Simulation summary

## F-covered Mo(100) at a coverage of 20.2 F atoms/nm², starting from the clean surface, cell area 0.79 nm²
r2SCAN+rVV10 results
remark: a rebuilt layer, which a real surface needn't reach; r2SCAN+rVV10's magnetism here may be an artefact
average Bader charge before modification on lifted surface Mo bonded to 6 added F: -0.10 e
⟨q$_{Bader}$⟩ after modification, lifted surface Mo bonded to 6 added F: 2.82 e

## a-SiO$_2$ slab with 4.1 surface OH per nm², reaction O-H* + Si2H6 → O-SiH2(SiH3)* + H2, in-plane cell area 1.45 nm², pressure of the gas 10 Pa
transition-state theory on ωB97M-V//r2SCAN+rVV10 results
remark: r2SCAN+rVV10 missed its lab check on sticking probabilities; one patch of a glass that a learned potential made; the slab has a lower form
Arrhenius activation energy of the reaction from the adsorbed state at 250 °C: 1.66 eV
log10(k/s⁻¹) from the adsorbed state at 250 °C: -5.3
log10 of the rate constant of the reverse reaction in s⁻¹ at 250 °C: -13.3
decadic logarithm of the reaction probability per incident molecule at 250 °C: -16.3

## gas-phase reaction PbH2 → PbH + H
ωB97M-V//PBE0-D3(BJ) results
remark: spin-orbit coupling is treated only roughly
bond dissociation enthalpy, ΔH_298: 209.8 kJ/mol
Gibbs free energy change of the reaction at 298 K and 1 bar: 181 kJ/mol
Gibbs free energy change of the reaction at 500 K and 1 bar: 160 kJ/mol
Gibbs free energy change of the reaction at 700 K and 1 bar: 139 kJ/mol

## reaction 3 Mo(CO)6(g) + 2 SiHCl3(g) → Mo3Si(s) + SiCl4(g) + 18 CO(g) + 2 HCl(g)
CCSD(T) with measured sublimation enthalpies and rev-vdW-DF2's formation energy of the solid results
ΔH$_r$ at 298 K: 7.84 eV

## Ti-doped tetragonal Hf$_{0.5}$Zr$_{0.5}$O$_2$ (P42/nmc) with 6.25% of the cation sites substituted, epitaxial constraint: polar phase (001), biaxial strain +1%, orientation of lowest energy for this phase, 1 SQS, Hf$_{15}$Zr$_{15}$Ti$_2$O$_{64}$
HSE06 on r2SCAN+rVV10 geometries results
remark: not checked against measurements; the tetragonal cell is distorted, and is tetragonal only on average
calculated energy band gap (counting any defect levels): 5.20 eV

## bare Ru(0001), (1-ethyl-1,4-cyclohexadiene)(ethylbenzene)ruthenium adsorbed on a full inhibitor layer of butanal (bound by butanal → C4H7O* + ½ H2; 3.8 per nm²), less one molecule per cell,, 1.57 nm² cell
r2SCAN+rVV10 results
shortest H···H distance between the molecule and an inhibitor: 2.11 Å
h(Ru) of the precursor above the uppermost heavy atom of the unperturbed layer: 1.8 Å
total Bader charge of the adsorbed molecule: 0.02 e

## one palladium atom on an unsupported 1H-MoS$_2$ monolayer with two neighbouring columns of sulfur removed
r2SCAN+rVV10 results
remark: not checked against measurements
ΔE‡ for passage through the sheet, relative to the landing site: 2.58 eV

## amorphous phase of In-Ga-Zn-O with 2:1:2 cation stoichiometry, O atom (bonded to 1 In and 2 Zn; 2.90 Å from the defect) at interstitial H (charge -1; as H on metal; nearest metals Zn at 1.8 Å, In at 1.9 Å, Zn at 2.4 Å, In at 3.3 Å and Zn at 3.4 Å)
HSE06 on r2SCAN geometries results
remark: such values missed their lab check; a learned potential made the glass; usually not the lowest form at this charge
electric quadrupole coupling constant C_Q of the O-17 nucleus: -4.30 MHz

## gaseous Cr(PF3)3, name: tris(trifluorophosphine)chromium
ωB97M-V without VV10//ωB97X-D3(BJ) results
remark: not checked against measurements; a ground state's spin is unsure
electronic contribution to the mean static polarizability: 18.4 Å³

## N(CH$_3$)$_3$ loss from AlH$_2$(N(CH$_3$)$_3$)* to give AlH$_2$* + N(CH$_3$)$_3$* on iridium (111)
harmonic transition-state theory on rev-vdW-DF2 results
remark: this method missed its lab check on barriers
200 °C forward rate constant, log10(k/s⁻¹): -1.6
300 °C forward rate constant, log10(k/s⁻¹): 1.1
400 °C forward rate constant, log10(k/s⁻¹): 2.9

## Ca and Si co-doped wurtzite AlN (16.7% and 16.7% of cation sites, respectively), (0001) film, +1% biaxial strain, one Al$_{32}$Ca$_8$Si$_8$N$_{48}$ SQS
r2SCAN+rVV10 results
effective CN of Al: 3.8
mean bond length of aluminum atoms: 1.901 Å
effective CN of Ca: 4.1
mean bond length of calcium atoms: 2.266 Å
effective CN of Si: 3.8
mean bond length of silicon atoms: 1.778 Å

## amorphous Al2O3 with 7.2 OH per nm², H2 adsorbed on a full inhibitor layer of HCOOH (bound by HCOOH + OH* → CHO2* + H2O; 4.5 per nm²), 1.11 nm² cell
transition-state theory on HSE06-D3(BJ)//r2SCAN+rVV10 results
remark: r2SCAN+rVV10 missed its lab check on layers' densities and losses; one patch of a glass that a learned potential made; the slab has a lower form
log10(k$_{des}$/s⁻¹) for molecular desorption at 150 °C: 12.9
log10(k$_{des}$/s⁻¹) for molecular desorption at 250 °C: 12.9
log10(k$_{des}$/s⁻¹) for molecular desorption at 350 °C: 12.9
log10(k$_{des}$/s⁻¹) for molecular desorption at 450 °C: 12.9

## amorphous InGaZnO4, O atom (bonded to 4 In; 3.88 Å from the defect) at interstitial H (charge -1; as a hydroxyl; nearest metals Ga at 2.5 Å, In at 2.6 Å, Zn at 2.8 Å, Zn at 2.9 Å and In at 3.1 Å)
HSE06 on r2SCAN geometries results
remark: such values missed their lab check; a learned potential made the glass; it may ionize in a larger cell; metals trap two of the electrons, and in HSE06 such forms are almost never as stable as charge +1
electric quadrupole coupling constant C_Q of the O-17 nucleus: 2.50 MHz

## pair of neutral B and Br atoms in vacuum, lowest electronic state found, positive when Br carries the partial positive charge
scalar-relativistic r2SCAN results
dipole moment μ at an interatomic distance of 0.125 Å: 0.82 D
dipole moment μ at an interatomic distance of 0.15 Å: 0.62 D
dipole moment μ at an interatomic distance of 0.2 Å: 0.30 D
dipole moment μ at an interatomic distance of 0.25 Å: -1.30 D
dipole moment μ at an interatomic distance of 0.3 Å: -0.81 D
dipole moment μ at an interatomic distance of 0.35 Å: -1.37 D

## interstitial F in amorphous In-Ga-Zn oxide (In:Ga:Zn = 3:2:1), mean over 3 sites with 2 In around the defect's anion, Fermi level at the conduction band minimum, against ½F2
hybrid DFT (HSE06) results
remark: a learned potential made the glass; not checked against measurements
charged-state formation energy (q = -1): -3.11 eV

## interstitial Ru atom in Si-rich hydrogenated amorphous silicon nitride (a-SiN:H) containing 13 at.% H, cell average, taking the minimum-energy configuration from each cell
HSE06 on r2SCAN geometries results
remark: not checked against measurements; the glass is a bond-switching model
(1+/2+) level relative to the valence band maximum: 0.51 eV
(0/1+) level relative to the valence band maximum: 0.62 eV
(1-/0) level relative to the valence band maximum: 2.82 eV

## cubic Al (Fm-3m), substitutional Rh (Al site) at the 1/2⟨110⟩ dislocation of edge character, dislocation with b = 1/2⟨110⟩ lying along ⟨112⟩ in the (111) slip plane, defect–image distance 9.8 Å along the line
DFT (PBEsol) results
remark: the same calculation in r2SCAN missed its lab check
defect–dislocation binding energy, positive for attraction: 0.25 eV

## cubic Li$_2$AuBi (F-43m), relaxed using the r2SCAN functional
PBEsol + Boltzmann transport with a constant mean free path results
remark: the same calculation in r2SCAN missed its lab check; the lattice has imaginary phonons at 295 K in one or more functionals
low-field Hall coefficient R$_0$ at T = 295 K: -5.01 ×10⁻¹⁰ m³/C

## adsorbed Al(CH$_3$)$_2$F on Al/Rh-terminated RhAl(110)
detailed balance with unit sticking on RPBE//rev-vdW-DF2 results
remark: the same calculation in rev-vdW-DF2 missed its lab check on binding energies
log10 k$_{des}$ (s⁻¹) at 200 °C: 11.3
log10 k$_{des}$ (s⁻¹) at 300 °C: 12.5
log10 k$_{des}$ (s⁻¹) at 400 °C: 13.3

## unmodified HfO$_2$(-111) in the monoclinic phase, ordered monolayer of the thiol C6H6S (R-SH → RS* + H*, R = phenyl, H* on a surface anion), 2-molecule cell, 4.58 molecules/nm²
r2SCAN+rVV10 on rev-vdW-DF2 geometries results
remark: not checked against measurements; protons moved, so the layer isn't quite the equation's product
monolayer formation energy per molecule from the uncoated substrate and the vapor (negative values favorable): -1.50 eV

## B$_2$H$_6$/Si(110):H, with each top-layer Si bonded to a single H, non-dissociative adsorption, θ = 0.80 nm⁻²
ωB97M-V//r2SCAN+rVV10 results
remark: not checked against measurements
E$_{ad}$ (negative values indicate attraction to the surface): -0.23 eV

## reaction 3 Ir(CH2CHCH2)3(g) + 5/2 Si2H6(g) → Ir3Si5(s) + 9 CH3CHCH2(g) + 3 H2(g)
rev-vdW-DF2 results
remark: this method missed its lab check, putting depositions too far uphill
reaction energy (electronic): -12.87 eV
ΔG at 200 °C with each gas at 1 bar: -17.32 eV
ΔG at 300 °C with each gas at 1 bar: -18.32 eV
ΔG at 400 °C with each gas at 1 bar: -19.30 eV

## Hf$_{0.5}$Zr$_{0.5}$O$_2$ with the monoclinic P21/c structure and dual cation substitution by Ge (6.25%) and Ti (6.25%), zero pressure, one Hf$_{14}$Zr$_{14}$Ge$_2$Ti$_2$O$_{64}$ SQS
r2SCAN+rVV10 results
remark: not checked against measurements
shortest pseudocubic lattice parameter: 5.081 Å
intermediate pseudocubic lattice constant: 5.125 Å
length of the longest pseudocubic cell edge: 5.309 Å

## bare TiN(100), reaction [CH3S]* + Ru(tmm)(CO)3 → [CH3S]Ru(tmm)(CO)2* + CO (Ru(tmm)(CO)3 = tricarbonyl(trimethylenemethane)ruthenium) at a full inhibitor layer of methanethiol (bound by MeSH → CH3S* + ½ H2; 6.2 per nm²), less one molecule per cell,, 1.78 nm² cell, gas at 10 Pa
transition-state theory on rev-vdW-DF2//r2SCAN+rVV10 results
remark: not checked against measurements; an unconfirmed saddle; with estimated vibrations
Arrhenius activation energy of the reaction from the adsorbed state at 250 °C: 1.73 eV
log10(k/s⁻¹) from the adsorbed state at 250 °C: -5.4
log10 of the rate constant of the reverse reaction in s⁻¹ at 250 °C: 11.5
decadic logarithm of the reaction probability per incident molecule at 250 °C: -22.5

## 4H-SiC (P6$_3$mc), Fe-for-Si substitution (Fe$_{Si}$), 4H, Si(h) site, neutral defect, directionally averaged
HSE06 (partly with r2SCAN force constants) + T-matrix and Boltzmann transport results
remark: the same calculation in r2SCAN missed its lab check; from a small supercell, whose images affect the defect strongly
lattice heat conductivity for 1 × 10¹⁷ defects per cubic centimetre at 300 K: 471 W/(m K)
300 K lattice thermal conductivity at a defect density of 1E18 cm-3: 464 W/(m K)
lattice thermal conductivity (LTC) with 1 × 10^19 defects/cm^3 at T = 300 K: 416 W/(m K)
κ$_L$ at 300 K with 1 × 10²⁰ defects/cm³: 270 W/(m K)
κ$_{lat}$(300 K) at a defect concentration of 1×10²¹ cm⁻³: 127 W/(m K)

## amorphous quaternary In-Ga-Zn-O oxide, In:Ga:Zn = 1:1:2 by atom count
hybrid DFT (HSE06) results
remark: a learned potential made the glass
In-projected weight of the lowest unoccupied molecular orbital (LUMO): 18 %
Ga-projected weight of the lowest unoccupied molecular orbital (LUMO): 9 %
Zn-projected weight of the lowest unoccupied molecular orbital (LUMO): 23 %
O-projected weight of the lowest unoccupied molecular orbital (LUMO): 50 %

## gaseous TaF2Cl3, name: trichlorodifluorotantalum
ωB97X-D3(BJ) results
Hirshfeld charge of the tantalum atom: 0.74 e
Hirshfeld partial charge on each fluorine atom: -0.22 e
Hirshfeld partial charge on each chlorine atom: -0.10 e

## otherwise H-saturated Si(001)(2×1), reaction SiH2Cl* + H* → SiH2* + HCl(g) (elimination from an adsorbed fragment; the group's Cl leaves with the other site's H, and its Si atom bonds to that site) at neighbouring atoms of two dimers in one row (Ge-SiH2Cl and Ge-H), surface supercell of 2.36 nm²
rev-vdW-DF2//r2SCAN+rVV10 results
remark: not checked against measurements
ΔE$_{rxn}$ (separated products): 1.69 eV
surface reaction energy excluding product desorption: 1.49 eV
desorption energy of the gaseous product: 0.20 eV

## amorphous phase of In-Ga-Zn-O with 4:2:3 cation stoichiometry, O atom (bonded to 3 In and 1 Ga at 1.92 to 2.24 Å), pristine structure from quench run 3
HSE06 on r2SCAN geometries results
remark: such values missed their lab check; a learned potential made the glass
electric quadrupole coupling constant C_Q of the O-17 nucleus: 1.69 MHz

## amorphous phase of In-Ga-Zn-O with 3:1:1 cation stoichiometry, O atom (of a hydroxyl; neighbours In at 2.14 Å (which has 4 O), In at 2.25 Å (6 O), In at 2.40 Å (6 O); H at 0.990 Å; 0.99 Å from the defect) at interstitial H (charge +1; as a hydroxyl; nearest metals In at 2.6 Å, In at 2.7 Å, In at 2.8 Å, Ga at 2.8 Å and In at 3.0 Å)
DFT (r2SCAN) results
remark: not checked against measurements; a learned potential made the glass; without the cell's charged background, about 0.2 eV higher per unit of positive charge; with the core hole its sign may differ
initial-state contribution to the O 1s binding energy shift from the average over O atoms in the defect-free film: 1.12 eV
initial-state oxygen 1s core-electron binding energy minus that of the same atom without the defect: 1.56 eV

## MoH2Cp2 adsorbed on Si-terminated tetragonal MoSi2(112)
detailed balance with unit sticking on r2SCAN+rVV10//rev-vdW-DF2 results
remark: the same calculation in rev-vdW-DF2 missed its lab check on binding energies; some starts fell apart, so it may be short-lived
log10 k$_{des}$ (s⁻¹) at 200 °C: 2.6
log10 k$_{des}$ (s⁻¹) at 300 °C: 5.2
log10 k$_{des}$ (s⁻¹) at 400 °C: 6.9

## Al- and Ta-codoped o-HfO$_2$ (Pca2₁), Al at 6.25% and Ta at 6.25% of the cation sublattice, stress-free, one SQS (Hf$_{28}$Al$_2$Ta$_2$O$_{64}$), homogeneous switching, polar layers become spacers and spacers become polar
DFT (r2SCAN) results
remark: not checked against measurements
activation barrier for ferroelectric switching: 27.2 meV per formula unit
energy of the polarization-reversed state with respect to the starting state, for a fixed dopant arrangement: 9.4 meV per formula unit
spontaneous polarization P$_s$ (half the switched charge along c): 46.0 μC cm⁻²